Computed values

[PBEsol] Ba2YS3 (C2/m): formation energy from the elements = -2.13 eV/atom
[r2SCAN+SOC] Ba2PdAu6Si (R-3m) (remark: doubtful: it includes the strain energy of another functional's geometry): formation energy from the elements = -0.58 eV/atom
[rVV10] Sn2TiS4TeSe (Cm): formation energy from the elements = -0.61 eV/atom
[PBEsol] LaYCrN4 (P2_1/m): formation energy from the elements = -1.28 eV/atom
[MACE-MPA-0 (machine-learned potential)] K5LiAs2 (R-3m): formation energy from the elements = -0.36 eV/atom
[PBEsol] Sc3Pd2AlGa3 (P-6): formation energy from the elements = -0.78 eV/atom
[SevenNet-0 (machine-learned potential)] MoPd8 (I4/mmm): formation energy from the elements = -0.09 eV/atom
[PBEsol] Ti4NiBi2 (I4/mcm): formation energy from the elements = -0.34 eV/atom
[PBEsol] Ir4Sn3Pb (Imm2): formation energy from the elements = -0.09 eV/atom
[HSE06] FeCo3 (I4/mmm) (remark: doubtful: it includes the strain energy of another functional's geometry): formation energy from the elements = -0.09 eV/atom
[MS0] Mg2AgAuO4 (Cmmm): formation energy from the elements = -1.49 eV/atom
[PBEsol] cubic Lu2Ge2O7: formation energy from the elements = -2.72 eV/atom
[rVV10] CrPd2O6 (C2/m), 2D form, 1 layer: formation energy from the elements = -0.86 eV/atom
[rev-vdW-DF2] ZrTiSe6 (P-1): formation energy from the elements = -0.97 eV/atom
[PBEsol] FeGeOS (P212121): formation energy from the elements = -0.68 eV/atom
[HSE06] SnO2 (Fd-3m): formation energy from the elements = -1.49 eV/atom; vs measured: SnO2 (tetragonal, P42/mnm): formation enthalpy = -580.7 kJ/mol (298 K)
[HSE06] V5Se4 (I4/m) (remark: doubtful: it includes the strain energy of another functional's geometry): formation energy from the elements = -0.77 eV/atom
[PET-OMat-S (machine-learned potential)] Ni5Pt3Si4 (I-42m): formation energy from the elements = -0.54 eV/atom
[PET-MAD-S 1.6 (machine-learned potential)] Ca2Pd3Sb2 (C2/m): formation energy from the elements = -0.84 eV/atom
[BLYP] SrHfPd2 (P4/mmm) (remark: doubtful: it includes the strain energy of another functional's geometry): formation energy from the elements = -0.69 eV/atom
[LDA] WCuAl (P3_112) (remark: doubtful: it includes the strain energy of another functional's geometry): formation energy from the elements = 0.22 eV/atom
[HSE06] Ag2SiTe3 (Cc): formation energy from the elements = -0.16 eV/atom
[HSE06] CaPd2Au4 (I4/mmm) (remark: doubtful: it includes the strain energy of another functional's geometry): formation energy from the elements = -0.45 eV/atom
[MACE-MPA-0 (machine-learned potential)] Nb2VAu (P4/mmm): formation energy from the elements = -0.03 eV/atom
[MS1] TiV4Pt5 (P4/mmm) (remark: doubtful: it includes the strain energy of another functional's geometry): formation energy from the elements = -0.78 eV/atom
[HSE06] La4CSe3 (P2/c) (remark: doubtful: it includes the strain energy of another functional's geometry): formation energy from the elements = -1.72 eV/atom
[PBEsol] Na2NiPbO4 (P2/m): formation energy from the elements = -1.16 eV/atom
[HSE06] MgZnSi2Sb2As2 (C2): formation energy from the elements = -0.17 eV/atom
[PBEsol] Co3Ni (R-3m): formation energy from the elements = 0.01 eV/atom
[PBEsol] NaPbIrH6 (F-43m): formation energy from the elements = -0.20 eV/atom
[PET-OMat-S (machine-learned potential)] Fe4Pt4Pd2Mn5Ni (P2/m) (remark: not the ground state): formation energy from the elements = -0.14 eV/atom
[PET-OMat-S (machine-learned potential)] UB12 (Fm-3m): formation energy from the elements = -0.26 eV/atom; vs measured: formation enthalpy = -433.2 kJ/mol (298 K)